Calculated properties

[r2SCAN] ZrTi3V8 (P3m1), magnesium-on-titanium substitution (Mg(Ti)) (next to 1 Ti, 12 V and 3 Zr), sublattice concentration 1/9: length of lattice vector a = 5.110 Å, lattice constant c = 8.160 Å, doped-site bond distance d_avg, averaged over the 16 nearest neighbours = 3.121 Å, change in average atomic volume = 1.615 %
[LDA] SiGe (P21) (remark: doubtful: it includes the strain energy of another functional's geometry): ΔH_f = 0.14 eV atom⁻¹
[PBEsol] VCo2Pt (P4/mmm), neutral V vacancy, 32-atom cell (remark: doubtful): mean density of states in a window of roughly ±0.4 eV centred on E_F = 0.961 states/eV per atom, spin polarisation of the electronic states near the Fermi level = -31.09 %, total magnetization of the cell = 9.762 μ_B, maximum atom-resolved spin moment = 0.935 μ_B
[PBEsol] Sc5Si2Sb (Fmmm), neutral silicon-on-antimony antisite defect (SiSb), 32-atom host supercell, chemical potentials taken from the elemental phases: formation energy = 0.56 eV